Sm2OSe2 [P21/c]; r2SCAN+rVV10; shear modulus 40 GPa; Young's modulus 105 GPa
Ca₃Pd₂O₇ [#36]; DFT-r2SCAN; shear modulus 63 GPa; Young's modulus 165 GPa
TmAgTe₂ [#156]; r2SCAN+rVV10; shear modulus 13 GPa; Young's modulus 36 GPa
Tb₃CoO₆ [#36]; DFT-r2SCAN; shear modulus 59 GPa; Young's modulus 157 GPa
Sb₂AsSe₂ [#12]; r2SCAN+rVV10; shear modulus 8 GPa; Young's modulus 19 GPa
ScMo [P4/nmm]; r2SCAN+rVV10; shear modulus 56 GPa; Young's modulus 143 GPa
Mg₂GeSiN₄ [#82]; DFT-r2SCAN; shear modulus 96 GPa; Young's modulus 244 GPa
Mn₂FeGe₃ [#65]; DFT-r2SCAN; shear modulus 83 GPa; Young's modulus 205 GPa